{"formula": "Bi2TeSe", "sg": "P3m1", "case": "+0.75% biaxial strain in the (0001) plane", "xc": "PBE+D3(BJ)", "lattice constant a [Å]": 4.351, "lattice constant c [Å]": 22.93, "density [g/cm³]": 8.276, "mean distance to the nearest neighbour [Å]": 3.022, "shortest distance from Bi to its first shell of neighbours [Å]": 2.913, "longest distance from Bi to its first shell of neighbours [Å]": 3.394}
{"formula": "InAlO3", "sg": "R3c", "case": "(11-20) biaxial strain, ε = +1%", "xc": "HSE06@PBE", "theoretical band gap [eV]": 3.97}
{"formula": "beta-tridymite SiO2", "sg": "P63/mmc", "case": "uniaxial [1-100] strain of -1%", "xc": "GLLB-SC", "theoretical band gap [eV]": 10.06, "experiment": "unstrained SiO2 (amorphous, fused silica): band gap = 9.0 eV (298 K)"}
{"formula": "YScAlN3", "sg": "P3m1", "case": "(10-10) biaxial strain, ε = -0.8%", "xc": "PET-MAD-S 1.6 (machine-learned potential)", "energy relative to the unstrained cell [meV/atom]": 1.692, "mean in-plane stress, positive in tension [GPa]": -3.124}
{"formula": "CsNb2VO8", "sg": "P-3", "xc": "PBE+U", "volume [Å³ per atom]": 20.1}
{"formula": "GeC", "sg": "P3m1", "case": "(0001) biaxial strain, ε = -4.5%", "xc": "GGA-PBEsol", "energy relative to the unstrained cell [meV/atom]": 81.85, "mean in-plane stress, positive in tension [GPa]": -26.68}
{"formula": "CdIn2SnO6", "sg": "P-6m2", "xc": "GGA-PBEsol", "density of states within about 0.2 eV of the Fermi level [states/eV per atom]": 0.102}
{"formula": "ordered In0.5Al0.5Sb", "sg": "P3m1", "case": "[11-20]–[0001] shear strain: +5.4%", "xc": "GGA-PBEsol", "theoretical band gap [eV]": 0.36}
{"formula": "Ba2TiVS6", "sg": "P-3m1", "case": "(11-20) biaxial strain, ε = -1.5%", "xc": "DFT-LDA", "energy relative to the unstrained cell [meV/atom]": 4.059, "mean in-plane stress, positive in tension [GPa]": -2.088}
{"formula": "Si3As4", "sg": "P31c", "xc": "PET-OMat-S (machine-learned potential)", "lowest optical phonon at the zone centre (negative if imaginary) [cm⁻¹]": 53.62}
{"formula": "Sc4InB2N7", "sg": "Cm", "case": "(001) biaxial strain, ε = +0.5%", "xc": "SevenNet-0 (machine-learned potential)", "volume [Å³ per atom]": 12.1}
{"formula": "SrCaSi", "sg": "Pnma", "case": "+2% biaxial strain parallel to (001), zero out-of-plane strain", "xc": "GGA-PBEsol", "mean electron mass [electron masses]": 0.24}
{"formula": "SnSrTa2O6", "sg": "P4/mmm", "xc": "MACE-MPA-0 (machine-learned potential)", "remark": "doubtful: the cell is unstable against strain in DFT", "shear modulus (Hill average) [GPa]": 66.91, "Young's modulus (Hill average) [GPa]": 179.7, "elastic constant C11 [GPa]": 348.0, "elastic constant C12 [GPa]": 107.4, "elastic constant C13 [GPa]": 108.8, "elastic constant C33 [GPa]": 365.8}
{"formula": "Hf4O7Te", "sg": "Pmm2", "xc": "GGA-PBEsol", "remark": "doubtful", "energy of formation [eV per atom]": -3.05}
{"formula": "CdZn5O6", "sg": "Cm", "xc": "GGA-PBE", "shortest distance from O to its first shell of neighbours [Å]": 1.974, "longest distance from O to its first shell of neighbours [Å]": 2.208}
{"formula": "HfZrSi2O8", "sg": "I-4m2", "xc": "GGA-PBE", "remark": "doubtful", "mean electron mass [electron masses]": 2.12}